Simulation summary

rev-vdW-DF2 predicts that the reaction CCF3* → CCF2* + F* on Ir(111) (remark: this method missed its lab check) has an activation barrier relative to the adsorbed reactant of 1.13 eV.
RPBE//rev-vdW-DF2 gives the reaction Ru(cymene)(tmm)* → Ru(CH2C(CH)CH2)(cymene)* + H* on Ru(0001) precovered with 10.1 H per nm² (1.59 nm² cell, cymene: p-cymene, tmm: trimethylenemethane) (remark: the search may have missed a lower arrangement of the layer; the reactant is unbound in this method, so this means little; the top lies below the separated reactants or products) an activation barrier relative to the adsorbed reactant of -0.45 eV.
r2SCAN+rVV10//rev-vdW-DF2 predicts that the reaction (Cp)* → CHCHCHCHCH* on Si-terminated PtSi(011) (axes b < a < c) (remark: the same calculation in rev-vdW-DF2 missed its lab check) has an activation barrier relative to the adsorbed reactant of 1.89 eV.
optB88-vdW//rev-vdW-DF2 gives CH₃C(O)₂CC(C)O* dissociation into CH₃C(O)O* and CC(C)O* on Mo(110) (remark: the same calculation in rev-vdW-DF2 missed its lab check) an activation barrier relative to the adsorbed reactant of 0.61 eV.
RPBE//rev-vdW-DF2 predicts that the reaction CH2N* → HCN* + H* on Mo/N-terminated β-Mo2N(001) has an activation barrier relative to the adsorbed reactant of 0.53 eV.
RPBE//rev-vdW-DF2 gives AlH(CH₃)Cl* → Al(CH₃)Cl* + H* on Al/Rh-terminated RhAl(110) an activation barrier relative to the adsorbed reactant of 0.04 eV and an apparent activation energy relative to the gas-phase reactant of -1.84 eV.
optB88-vdW//rev-vdW-DF2 gives scission of surface-bound COH into surface-bound OH and a carbon adatom on the Al/Ni termination of NiAl(110) (remark: the same calculation in rev-vdW-DF2 missed its lab check) an activation barrier relative to the adsorbed reactant of 0.26 eV.
r2SCAN+rVV10//rev-vdW-DF2 predicts that the reaction CH3N(C)CH2C(CH)O* → CH3N(C)CH2CO* + CH* on Ni(111) (remark: the same calculation in rev-vdW-DF2 missed its lab check) has an activation barrier relative to the adsorbed reactant of 0.80 eV.
optB88-vdW//rev-vdW-DF2 gives the reaction HCl* → Cl* + H* on Al-terminated Al3Ti(110) (remark: the same calculation in rev-vdW-DF2 missed its lab check) an activation barrier relative to the adsorbed reactant of 0.19 eV and an apparent activation energy relative to the gas-phase reactant of -0.09 eV.
rev-vdW-DF2 gives RhCl(CO)₂(ads) → RhCl(CO)(ads) + CO(ads) on Si-covered Rh(111), initial Si coverage 9.9 atoms nm⁻² (1.01 nm² cell) (remark: this method missed its lab check on clean surfaces' barriers; a pose with a barely broken bond is lower; an adsorbed state may be short-lived; it may split as it lands) an activation barrier relative to the adsorbed reactant of 0.32 eV.
RPBE//rev-vdW-DF2 predicts that MoO₂Cl₂(ads) → MoO₂Cl(ads) + Cl(ads) on tetragonal MoSi₂(110) (Mo/Si termination) (remark: it probably has a faster way to split) has an activation barrier relative to the adsorbed reactant of 0.27 eV and an apparent activation energy relative to the gas-phase reactant of -1.66 eV.
RPBE//rev-vdW-DF2 predicts that AlClI₂* → AlClI* + I* on Al/Co-terminated CoAl(110) (remark: an adsorbate has partly split) has an activation barrier relative to the adsorbed reactant of 0.12 eV.
rev-vdW-DF2 gives the reaction Ta(NH)I* → TaNI* + H* on N-terminated ε-TaN(10-11) (remark: this method missed its lab check) an activation barrier relative to the adsorbed reactant of 0.78 eV.
rev-vdW-DF2 gives the surface reaction Al(N(CH₃)₂)2F(ads) → Al(N(CH₃)₂)2(ads) + F(ads) on aluminum-terminated γ-TiAl(110) (remark: this method missed its lab check) an activation barrier relative to the adsorbed reactant of 0.64 eV and an apparent activation energy relative to the gas-phase reactant of -2.27 eV.